r2SCAN+rVV10 with HSE06 band edges predicts that an Y substitutional on Cd in wurtzite CdS [P63mc, #186] (chemical potentials referenced to the elemental phases) (remark: not checked against measurements) has a formation energy with the Fermi level at midgap of -3.43 eV and a favoured charge state with the Fermi energy at the middle of the band gap of 1 e.
r2SCAN with HSE06 band edges predicts that a Li interstitial in sapphire (Al2O3) (chemical potentials referenced to the elemental phases) (remark: a lower state may be missing; not checked against measurements) has a formation energy with the Fermi level at midgap of 0.05 eV and a favoured charge state with the Fermi energy at the middle of the band gap of 1 e.
r2SCAN with HSE06 band edges predicts that a Ta substitutional on Ba in tetragonal perovskite BaTiO3 (chemical potentials referenced to the elemental phases) (remark: the perfect host is probably unstable at 0 K; not checked against measurements) has a formation energy with the Fermi level at midgap of -0.02 eV and a favoured charge state with the Fermi energy at the middle of the band gap of 3 e.
rev-vdW-DF2 with HSE06 band edges gives a Ta interstitial in γ-InSe [R3m, #160] (chemical potentials referenced to the elemental phases) (remark: a lower state may be missing; not checked against measurements) a formation energy with the Fermi level at midgap of 2.99 eV and a favoured charge state with the Fermi energy at the middle of the band gap of 1 e.
HSE gives a K substitutional on Bi in Aurivillius-phase SrBi2Ta2O9 [Cmc21, #36] (chemical potentials referenced to the elemental phases) (remark: not checked against measurements) a formation energy with the Fermi level at midgap of 0.16 eV, a favoured charge state with the Fermi energy at the middle of the band gap of -2 e and a formation energy (charge -2, Fermi level at VBM) of 3.95 eV.
HSE gives Zn on Al's site in YAl3N4 [Cm] (an ordered alloy, on the 2a site with 4 N neighbours at a mean 1.96 Å, with the pure elements as reservoirs) (remark: not checked against measurements) a formation energy with the Fermi level at midgap of 2.75 eV, a favoured charge state with the Fermi energy at the middle of the band gap of -1 e, a formation energy (charge 0, Fermi level at VBM) of 3.94 eV and a formation energy (charge -1, Fermi level at VBM) of 4.62 eV.
rev-vdW-DF2 with HSE06 band edges gives interstitial F in 4H-SiC [P63mc] (with the pure elements as reservoirs) (remark: a lower state may be missing; not checked against measurements) a formation energy with the Fermi level at midgap of 0.95 eV and a favoured charge state with the Fermi energy at the middle of the band gap of -1 e.
rev-vdW-DF2 with HSE06 band edges gives a Co substitutional on W in 2H-WS2 [P63/mmc, #194] (chemical potentials referenced to the elemental phases) (remark: not checked against measurements) a formation energy with the Fermi level at midgap of 3.67 eV and a favoured charge state with the Fermi energy at the middle of the band gap of -1 e.
rev-vdW-DF2 with HSE06 band edges gives interstitial Ni in 2H-MoS2 [P63/mmc] (with the pure elements as reservoirs) (remark: a lower state may be missing; not checked against measurements) a formation energy with the Fermi level at midgap of 0.40 eV and a favoured charge state with the Fermi energy at the middle of the band gap of 0.00 e.
HSE predicts that a Mn interstitial in GaN (chemical potentials referenced to the elemental phases) (remark: a lower state may be missing; a hybrid suits this metal reservoir poorly; not checked against measurements) has a formation energy with the Fermi level at midgap of 3.44 eV, a favoured charge state with the Fermi energy at the middle of the band gap of 2 e, a formation energy (charge +2, Fermi level at VBM) of 0.23 eV and a formation energy (charge +1, Fermi level at VBM) of 2.83 eV.
r2SCAN with HSE06 band edges predicts that Sb on Se's site in Zn4SeS3 [P-43m] (an ordered alloy, with the pure elements as reservoirs) (remark: not checked against measurements) has a formation energy with the Fermi level at midgap of 3.01 eV and a favoured charge state with the Fermi energy at the middle of the band gap of -1 e.
rev-vdW-DF2 with HSE06 band edges predicts that a vanadium substitutional on Ca in α-CaF2 (chemical potentials referenced to the elemental phases) (remark: not checked against measurements) has a formation energy with the Fermi level at midgap of 4.27 eV and a favoured charge state with the Fermi energy at the middle of the band gap of 1 e.
rev-vdW-DF2 with HSE06 band edges predicts that a Te substitutional on As in GaAs (chemical potentials referenced to the elemental phases) (remark: not checked against measurements) has a formation energy with the Fermi level at midgap of 0.56 eV and a favoured charge state with the Fermi energy at the middle of the band gap of 1 e.
HSE predicts that a Ti interstitial in α-Ga2O3 [R-3c, #167] (chemical potentials referenced to the elemental phases) (remark: a lower state may be missing; the guest may have taken a host atom's site; a hybrid suits this metal reservoir poorly; not checked against measurements) has a formation energy with the Fermi level at midgap of -3.64 eV, a favoured charge state with the Fermi energy at the middle of the band gap of 4 e and a formation energy (charge +4, Fermi level at VBM) of -12.92 eV.
rev-vdW-DF2 with HSE06 band edges predicts that vanadium (V, which isn't a vacancy) on Sn's site in rutile SnO2 [P42/mnm] (with the pure elements as reservoirs) (remark: not checked against measurements) has a formation energy with the Fermi level at midgap of -2.48 eV and a favoured charge state with the Fermi energy at the middle of the band gap of 1 e.
rev-vdW-DF2 with HSE06 band edges predicts that a Zn interstitial in ceria (CeO2) [Fm-3m, #225] (chemical potentials referenced to the elemental phases) (remark: a lower state may be missing; not checked against measurements) has a formation energy with the Fermi level at midgap of 0.87 eV and a favoured charge state with the Fermi energy at the middle of the band gap of 2 e.